Crystal  Case  Functional  Remark  Result
C2H2* on Al/Rh-terminated RhAl(110)  -  rev-vdW-DF2  this method missed its lab check on binding energies  ΔG of adsorption at 200 °C and a pressure of 10 Pa, harmonic adsorbate model -1.12 eV; ΔG of adsorption at 300 °C and a pressure of 10 Pa, harmonic adsorbate model -0.86 eV; ΔG of adsorption at 400 °C and a pressure of 10 Pa, harmonic adsorbate model -0.60 eV
HfO2, polar orthorhombic phase (Pca21)  (001) growth plane, 0% biaxial strain  r²SCAN+rVV10  not checked against measurements  a 5.231 Å; b lattice parameter 5.019 Å; c-axis lattice constant 5.043 Å